{"compound": "C12H19N3O4", "space_group": "Pc", "method": "r2SCAN+rVV10", "volume [Å³/atom]": 8.6}